c-Si, Sb-Se pair (Sb_Si–Se_Si), charge 0, spin 1/2, about C3v symmetry, nucleus: Sb with 3 Si at 2.54 to 2.55 Å, part of the defect, 3.94 Å from the atom with the most spin
functional: r2SCAN on HSE06 geometries
remark: probably depends on the cell's size; rough, as it's sensitive to the k-mesh; the isotropic part lacks core polarization; in a test radical the isotropic part was over 25% off the all-electron value
A_iso(¹²¹Sb): 182 MHz
axial component (A∥ − A_iso)/2 of the antimony-121 hyperfine tensor: 1.84 MHz

tetragonal rutile SnO2, Al-Sb pair (Al_Sn–Sb_Sn), charge +1, spin 1/2, about C1 symmetry, nucleus: Sb with 6 O at 1.99 to 2.02 Å, part of the defect, 4.14 Å from the atom with the most spin
functional: HSE06 hybrid DFT
remark: the isotropic part lacks core polarization
A_iso(¹²¹Sb): -4.96 MHz
axial component (A∥ − A_iso)/2 of the antimony-121 hyperfine tensor: 0.25 MHz

bixbyite Y2O3, Sb replacing Y (Sb_Y), charge +1, spin 1/2, on the Y site with 6 O at a mean 2.28 Å, about C3 symmetry, nucleus: Sb with 6 O at 2.12 to 2.22 Å, part of the defect and with the most spin
functional: HSE06 hybrid DFT
remark: this charge is never the stable one; the isotropic part lacks core polarization
A_iso(¹²¹Sb): 15629 MHz
axial component (A∥ − A_iso)/2 of the antimony-121 hyperfine tensor: 22.0 MHz